Calculated properties

MnS6F2 (C2/m); rVV10 (remark: not the ground state; doubtful); hole effective mass (harmonic mean over directions): 3.221 m₀
Ba$_3$SrSn$_2$O$_8$ (Cm); LDA (remark: doubtful); hole effective mass (harmonic mean over directions): 2.124 m₀
Cs4AlGa3H8 (Cm); PBEsol; hole effective mass (harmonic mean over directions): 0.252 m₀; mixing energy relative to CsAlH$_2$ and CsGaH$_2$ in the Cmcm structure: -2.866 meV/atom
ZrSn$_2$PtSe$_8$ (C2); r²SCAN+rVV10; hole effective mass (harmonic mean over directions): 0.442 m₀
Mg4La4N4SO3 (Cm); r²SCAN (remark: doubtful); hole effective mass (harmonic mean over directions): 1.785 m₀
W$_2$S$_3$Te (Cm); optB86b-vdW; hole effective mass (harmonic mean over directions): 0.902 m₀
magnesium sulfide (MgS) (Cmc2$_1$); LAK; hole effective mass (harmonic mean over directions): 0.828 m₀
La$_4$In$_3$GaO$_{12}$ (P$\bar{1}$); r²SCAN (remark: doubtful); hole effective mass (harmonic mean over directions): 1.191 m₀
NaCu$_3$Hg$_2$Ge$_2$S$_8$ (C2); TASK (remark: doubtful); hole effective mass (harmonic mean over directions): 0.569 m₀
InAl$_3$As$_3$Sb (Cm); mBEEF; hole effective mass (harmonic mean over directions): 0.217 m₀
LiSr4B3N6 (Im-3m); r²SCAN; hole effective mass (harmonic mean over directions): 0.772 m₀
Rb$_2$LiRhBr$_6$ (P$\bar{3}$m1); r²SCAN (remark: doubtful); hole effective mass (harmonic mean over directions): 2.580 m₀
Mg$_2$Zn$_3$Se$_4$Te (R3m); SOGGA; hole effective mass (harmonic mean over directions): 0.392 m₀
ZrSnSSe$_3$ (Pm), two-dimensional (2D) nanosheet, N = 2 layers; LDA; hole effective mass (harmonic mean over directions): 0.257 m₀
RbCdBiBr$_2$Cl$_4$ (C2); LDA; hole effective mass (harmonic mean over directions): 2.349 m₀; mixing energy relative to RbCdBiBr$_6$ and RbCdBiCl$_6$ in the P312 structure: -1.399 meV/atom
Sn5S8Se2 (C2/m); LDA (remark: doubtful); hole effective mass (harmonic mean over directions): 0.620 m₀